Calculated properties

| Compound | Symmetry | Case | Functional | ΔE_sub [eV] |
|---|---|---|---|---|
| NbTi4C4 | No. 87 | silicon atom occupying a carbon lattice site (SiC), site fraction 1/16 | SevenNet-0 (machine-learned potential) | 2.7 |